Computed values

According to GGA-PBEsol, Cs₄Te₃Se₃ (P1) has an E_mix (ref. Cs₂Te₃ and Cs₂Se₃, both Cmc21) of -34.30 meV/atom.